Simulation summary

Calculations on rock salt GaN with Mg on 25% of the cation sites and Nb on 12.5% of the cation sites (stress-free, one quasi-random Ga30Mg12Nb6N48 cell) with HSE06 on r2SCAN+rVV10 geometries (remark: this method missed its lab check) yield a calculated bandgap energy (counting any defect levels) of 2.6 eV.

With HSE06, we obtain for Hf0.5Zr0.5O2:(Y,H) in the polar Pca2₁ phase, 3.12% cation-site Y and 1.56% anion-site H (no applied stress, one SQS realization with cell contents Zr16Hf15YO63H) (remark: not checked against measurements) a calculated bandgap energy (counting any defect levels) of 5.7 eV.